Computed values

According to r2SCAN+rVV10, a shorted capacitor of polar (Pca21) Hf0.5Zr0.5O2 (001) between Mo(110) electrodes (8 cation planes thick, ordered alloy, bcc Mo strained to fit the film, abrupt single-domain model, polarization counted from cubic fluorite, with 1/2 O added for each outermost cation at its top interface, polarized away from the top interface) (remark: not checked against measurements) has an n-type Schottky barrier shift at the top interface with respect to the stoichiometric case of -0.21 eV.